Simulation summary

Formula & Symmetry & Functional & ion-clamped dielectric constant from the HSE06 hybrid functional \\
\hline
Pb₃Hf₂S₇ & Pnma, No. 62 & HSE06, on the structure from r2SCAN+rVV10 & 8.28 \\
RbNa(N₃)₂ & Pnma, No. 62 & HSE06, on the structure from r2SCAN+rVV10 & 2.18 \\
KAsP2O7 & C2 & HSE06, on the structure from r2SCAN & 2.61 \\
PtGeSe & P2₁3, No. 198 & HSE06, on the structure from r2SCAN+rVV10 & 18.37 \\
perovskite CdTiO₃ & Pnma, No. 62 & HSE06, on the structure from r2SCANh & 5.69 \\
RbAsP₂O₇ & C2, No. 5 & HSE06, on the structure from r2SCAN & 2.54 \\
CdI2-type SiS2 & P-3m1 & HSE06, on the structure from r2SCAN+rVV10 & 6.03 \\
Sr₃Ti₂Ge(BO₃)₆ & P1̄, No. 2 & HSE06, on the structure from r2SCAN & 3.29 \\
Cs₂HfWB₂O₉ & C222₁, No. 20 & HSE06, on the structure from r2SCAN & 2.61 \\
GdBiFe₂O₆ & Pmn2₁, No. 31 & HSE06, on the structure from r2SCAN & 6.03 \\
orthorhombic LaInO3 & Pnma & HSE06, on the structure from r2SCAN & 4.22 \\
Ca₃SiO₄I₂ & P1̄, No. 2 & HSE06, on the structure from r2SCAN+rVV10 & 3.40 \\